{"compound": "trigonal PtSSe", "space_group": "No. 156", "system": "two-dimensional (2D) nanosheet, 2 layers", "method": "PBEsol", "calculated minimum vertical band gap [eV]": 0.931}